DFT results

crystal	space group	system	theory	remark	result
rhombohedral ScAlPAs	R3m, No. 160	(11-20) in-plane biaxial strain of -1%	r2SCAN meta-GGA	without LO-TO splitting	top optical phonon 428 cm-1
CaPbF6	R-3	-	DFT (PBEsol)	doubtful: it relaxed to a cell whose proportions differ from the given one's by over 8%	lowest optical phonon at the zone centre (negative if imaginary) 59.43 cm⁻¹; mean electronic relative permittivity 2.178; long-wavelength refractive index (mean over directions) 1.476; birefringence (extraordinary less ordinary index) 0.008
trigonal Ge3P4	P31c, No. 159	-	r2SCAN meta-GGA	-	volume 22 Å³/atom
orthorhombic Ta2VCo	Immm, No. 71	-	HSE06 hybrid DFT	-	calculated band gap 0.0 eV
LaGa3Al2	P-3m1	-	DFT (PBEsol)	-	lowest optical phonon at the zone centre (negative if imaginary) 86.46 cm⁻¹; resistivity from phonons at 300 K (in the basal plane) 12.93 μΩ cm; resistivity from phonons at 300 K (along c) 48.15 μΩ cm; electron-phonon coupling constant λ 0.355; electrons' mean free path at 300 K 11.87 nm
YCuS2	P3m1	on the lattice of YCuSe2	DFT-LDA	-	calculated smallest direct gap 1.546 eV
Ga2Al2N3As	Cmm2	-	HSE06 hybrid DFT	without LO-TO splitting	top optical phonon 589 cm-1
AuAlS2	I-42d	-	TASK	-	hole mass (harmonic mean over directions) 1.127 m_e
rhombohedral Hf2TiN2	R3m, No. 160	in the Hf2ZrN2 lattice	DFT (PBEsol)	-	phonon-limited resistivity at 300 K 151 μΩ cm
tetragonal Hf3AuCu2	P4/mmm, No. 123	-	r2SCAN meta-GGA	-	density of states within about 0.2 eV of the Fermi level 1.077 states/eV per atom; Drude plasma energy (mean over directions) 3.428 eV; Drude plasma energy (in the basal plane) 3.744 eV; Drude plasma energy (along c) 2.687 eV; resistivity times mean free path, ρλ (mean over directions) 12.55 10⁻¹⁶ Ω m²; resistivity times mean free path, ρλ (in the basal plane) 10.28 10⁻¹⁶ Ω m²
orthorhombic Zr3VN2	Amm2, No. 38	-	r2SCAN meta-GGA	-	density of states within about 0.2 eV of the Fermi level 0.521 states/eV per atom; Drude plasma energy (mean over directions) 3.179 eV; resistivity times mean free path, ρλ (mean over directions) 17.46 10⁻¹⁶ Ω m²
CdHg5Se2Te4	Cm	at 2 GPa	Stillinger-Weber (force field)	without LO-TO splitting	top optical phonon 236 cm-1
rhombohedral K3AuC4N4	R3c, No. 161	-	vdW-DF3-opt2	-	volume 19 Å³/atom
Heusler TiCo2Al	-	[110] axis strained uniaxially by +2%	PBEsol+DMFT	-	calculated band gap 0.0 eV
rhombohedral CaB2ZrO6	R-3c, No. 167	-	HSE06 hybrid DFT	-	lowest optical phonon at the zone centre (negative if imaginary) 59.05 cm⁻¹
tetragonal ZrTi2Al4	I4/mmm, No. 139	-	HSE06 hybrid DFT	-	calculated band gap 0.0 eV